Computed values

Within DFT-HSE06, AlB5N5As in P1 is found to have a calculated band gap of 0.00 eV.

Within DFT-PBEsol, a (11-20)-oriented surface of ordered ZnS0.8Se0.2 in R3m, no. 160 (slab thickness = 7.7 Å) is found to have a mean distance to the nearest neighbour of 2.277 Å, a distance between the film's outermost nuclei of 6.494 Å and a shortest distance between two atoms of 2.238 Å.